{"formula": "non-crystalline In–Ga–Zn oxide with [In]:[Ga]:[Zn] = 2:1:2", "case": "Ga atom (neighbours O at 1.89, 1.90, 1.92 and 2.10 Å; H at 1.71 Å; nearest metal In at 3.11 Å; 1.71 Å from the defect) at an O vacancy holding one H (charge +1; as H on metal; the missing O was bonded to 3 In and 1 Ga; nearest metals Ga at 1.9 Å, In at 2.2 Å, In at 2.4 Å, In at 2.5 Å and Ga at 3.4 Å)", "xc": "LAK on r2SCAN geometries", "remark": "such values missed their lab check; a learned potential made the glass", "NQCC C_Q for Ga-71 [MHz]": 6.8, "EFG tensor asymmetry": 0.73}
{"formula": "the reaction Ru(Me-amd)(CO)* → Ru(CO)* + Me-amd* on Ru(0001)", "case": "Me-amd: N,N'-dimethylacetamidinate", "xc": "rev-vdW-DF2", "remark": "this method missed its lab check", "activation barrier relative to the adsorbed reactant [eV]": 0.49}